{"compound": "Tl3InO3", "space_group": "P21/m, no. 11", "method": "r2SCAN+rVV10", "nearest neighbours (In–O) [Å]": 2.14, "nearest neighbours (Tl–O) [Å]": 2.39}
{"compound": "LiNiPaSe3", "space_group": "P21/m, no. 11", "method": "r²SCAN", "nearest neighbours (Ni–Se) [Å]": 2.37, "nearest neighbours (Li–Se) [Å]": 2.68, "nearest neighbours (Pa–Se) [Å]": 2.84}
{"compound": "BaPtBiSb", "space_group": "Cmcm, no. 63", "method": "r2SCAN+rVV10", "nearest neighbours (Pt–Sb) [Å]": 2.68, "nearest neighbours (Pt–Bi) [Å]": 2.79, "nearest neighbours (Ba–Sb) [Å]": 3.57}
{"compound": "NiIr2S4", "space_group": "Fd-3m, no. 227", "method": "r²SCAN", "nearest neighbours (Ni–S) [Å]": 2.24, "nearest neighbours (Ir–S) [Å]": 2.37}
{"compound": "P3N3Br3F3", "space_group": "Cmc21, no. 36", "method": "r2SCAN+rVV10", "nearest neighbours (P–F) [Å]": 1.55, "nearest neighbours (P–N) [Å]": 1.58, "nearest neighbours (P–Br) [Å]": 2.16}
{"compound": "RbBa4Sb3O", "space_group": "I4/mcm, no. 140", "method": "r2SCAN+rVV10", "nearest neighbours (Ba–O) [Å]": 2.54, "nearest neighbours (Sb–Sb) [Å]": 2.88, "nearest neighbours (Ba–Sb) [Å]": 3.54, "nearest neighbours (Rb–Sb) [Å]": 3.61}
{"compound": "Zr2Mn3Ga", "space_group": "R-3m", "method": "r²SCAN", "nearest neighbours (Mn–Ga) [Å]": 2.61, "nearest neighbours (Zr–Mn) [Å]": 3.04}
{"compound": "Fr2LiSbAt6", "space_group": "Fm-3m, no. 225", "method": "r2SCAN+rVV10", "nearest neighbours (Li–At) [Å]": 3.02, "nearest neighbours (Sb–At) [Å]": 3.09, "nearest neighbours (Fr–At) [Å]": 4.32}
{"compound": "Nb4Cr3Ru", "space_group": "Pmmm, no. 47", "method": "r²SCAN", "nearest neighbours (Nb–Cr) [Å]": 2.64, "nearest neighbours (Nb–Ru) [Å]": 2.71}
{"compound": "Zn2FeRh3O8", "space_group": "R-3m, no. 166", "method": "r2SCAN+U", "nearest neighbours (Zn–O) [Å]": 1.97, "nearest neighbours (Fe–O) [Å]": 2.03, "nearest neighbours (Rh–O) [Å]": 2.05}
{"compound": "CoPt5Sb", "space_group": "P4/mmm, no. 123", "method": "r²SCAN", "nearest neighbours (Pt–Sb) [Å]": 2.70, "nearest neighbours (Co–Pt) [Å]": 2.75, "nearest neighbours (Pt–Pt) [Å]": 2.75}
{"compound": "BaCu4P10", "space_group": "R3m, no. 160", "method": "r²SCAN", "nearest neighbours (P–P) [Å]": 2.20, "nearest neighbours (Cu–P) [Å]": 2.21, "nearest neighbours (Ba–Cu) [Å]": 3.05}
{"compound": "Ca3Cu2Ge4", "space_group": "C2/m, no. 12", "method": "r²SCAN", "nearest neighbours (Cu–Ge) [Å]": 2.43, "nearest neighbours (Ca–Cu) [Å]": 3.02, "nearest neighbours (Ca–Ge) [Å]": 3.03}
{"compound": "C10H14B2Cl4CuN2O4", "space_group": "P-1, no. 2", "method": "r2SCAN+rVV10", "nearest neighbours (H–O) [Å]": 0.98, "nearest neighbours (N–H) [Å]": 1.03, "nearest neighbours (H–C) [Å]": 1.08, "nearest neighbours (B–O) [Å]": 1.35, "nearest neighbours (C–C) [Å]": 1.38, "nearest neighbours (H–Cl) [Å]": 2.14}
{"compound": "C20H15BrN2OS", "space_group": "P-1, no. 2", "method": "r2SCAN+rVV10", "nearest neighbours (H–N) [Å]": 1.03, "nearest neighbours (C–H) [Å]": 1.08, "nearest neighbours (C–O) [Å]": 1.22, "nearest neighbours (C–N) [Å]": 1.35, "nearest neighbours (C–C) [Å]": 1.39, "nearest neighbours (C–S) [Å]": 1.67}
{"compound": "Ti3Co2In3", "space_group": "P-62m, no. 189", "method": "r²SCAN", "nearest neighbours (Ti–Co) [Å]": 2.61, "nearest neighbours (Co–In) [Å]": 2.75}
{"compound": "K2CdU2Se6", "space_group": "C2/m", "method": "r2SCAN+rVV10", "nearest neighbours (U–Se) [Å]": 2.83, "nearest neighbours (Cd–Se) [Å]": 2.86, "nearest neighbours (K–Se) [Å]": 3.27}
{"compound": "Ag2CuMgF6", "space_group": "P21/c, no. 14", "method": "r2SCAN+U", "nearest neighbours (Cu–F) [Å]": 1.89, "nearest neighbours (Mg–F) [Å]": 1.97, "nearest neighbours (Ag–F) [Å]": 2.43}
{"compound": "Ba3In2OsO9", "space_group": "Immm, no. 71", "method": "r²SCAN", "nearest neighbours (Os–O) [Å]": 1.91, "nearest neighbours (In–O) [Å]": 2.01, "nearest neighbours (Ba–O) [Å]": 2.83}
{"compound": "Y3Pt12Sb", "space_group": "P4/mmm, no. 123", "method": "r²SCAN", "nearest neighbours (Pt–Pt) [Å]": 2.84, "nearest neighbours (Pt–Sb) [Å]": 2.84, "nearest neighbours (Y–Pt) [Å]": 2.87}
{"compound": "EuCr2F12", "space_group": "P-1", "method": "r2SCAN+U+rVV10", "nearest neighbours (Cr–F) [Å]": 1.69, "nearest neighbours (Eu–F) [Å]": 2.32}
{"compound": "La2Pt3Zn4Ga", "space_group": "P-4m2, no. 115", "method": "r²SCAN", "nearest neighbours (Pt–Zn) [Å]": 2.55, "nearest neighbours (Zn–Ga) [Å]": 2.55, "nearest neighbours (La–Pt) [Å]": 3.20}
{"compound": "ScCuAg", "space_group": "I4mm, no. 107", "method": "r²SCAN", "nearest neighbours (Cu–Ag) [Å]": 2.78, "nearest neighbours (Sc–Cu) [Å]": 2.78}
{"compound": "TiNiP", "space_group": "P21/m, no. 11", "method": "r²SCAN", "nearest neighbours (Ni–P) [Å]": 2.24, "nearest neighbours (Ti–P) [Å]": 2.43}